At the RPBE//rev-vdW-DF2 level, the reaction cyclo[CCCHCH(O)CHCH]* + O* → cyclo[CCCHCCH(O)CH]* + OH* on Ir(100) (remark: not checked against measurements) shows a ΔE of reaction with adsorbates at infinite separation of 0.97 eV. At the r2SCAN+rVV10//rev-vdW-DF2 level, the reaction Al(CH3CH(CH2)CH3)(EtCp)* → Al(EtCp)* + CH3CH(CH2)CH3* on Al-terminated Ni2Al3(10-11) (remark: this method puts whole depositions too far uphill; an adsorbate's ring lies on the surface, and has nearly left its metal) shows a ΔE of reaction with adsorbates at infinite separation of -0.42 eV. According to rev-vdW-DF2, cyclo[CH₂CH₂CH₂CH₂CH₂CH₂CH₂CH₂]* dissociating to cyclo[CH₂CH₂CH₂CH₂CH₂CH₂CH₂CH]* + H* on the θ-phase CuAl₂(101) surface with Al/Cu termination (remark: not checked against measurements) has a ΔE of reaction with adsorbates at infinite separation of 0.19 eV. According to HSE06-D3(BJ)//r2SCAN+rVV10, the etch step (*NH)2(*O)Si(OH) + H2O(g) + H2O(g) → (*NH)(*O)Si(OH)2 + *NH2 + H2O(g) (H2O breaking the Si-N back bond, with a second H2O as the proton's relay) on amorphous Si₂N₂O surface with 1.7 NH₂/nm², 3.4 OH/nm² and 3.4 NH/nm² (at the silicon atom that originally has 1.62 and 1.66 Å Si-O bonds and 1.70 and 1.73 Å Si-N bonds, losing the 1.73 Å bond, 1.18 nm² per cell) (remark: not checked against measurements; its edge-sharing tetrahedra may be unusually reactive; one patch of a glass that a learned potential made; one site of one small amorphous model; the surface is metastable, as it has a lower form) has a relative energy of the separated products (separated reactants = 0) of -0.80 eV, an energy of the adsorbed products relative to the separated reactants of -1.42 eV and a desorption energy of the gas-phase product of 0.63 eV. According to r2SCAN+rVV10//rev-vdW-DF2, the reaction ZrCp2Cl2* + AlI3* → ZrCp2Cl* + AlClI3* on Al-terminated D023-ZrAl3(110) (remark: this method puts whole depositions too far uphill) has a ΔE of reaction with adsorbates at infinite separation of 0.62 eV. At the RPBE//rev-vdW-DF2 level, SiHF₃* dissociation to SiHF₂* + F* at the (100) surface of rhodium (remark: not checked against measurements) shows a ΔE of reaction with adsorbates at infinite separation of 0.73 eV. According to RPBE//rev-vdW-DF2, Al(C₂H₅)₂(dmap)* → Al(C₂H₅)₂* + dmap* on the Al-terminated NiAl(100) surface (dmap: 1-dimethylamino-2-propoxide) (remark: this method puts whole depositions too far uphill) has a ΔE of reaction with adsorbates at infinite separation of -0.55 eV. According to optB88-vdW//rev-vdW-DF2, the reaction AlClI3* → AlClI2* + I* on Al/Cu-terminated η2-CuAl(001) (axes b < c < a) (remark: this method puts whole depositions too far uphill) has a ΔE of reaction with adsorbates at infinite separation of -0.20 eV.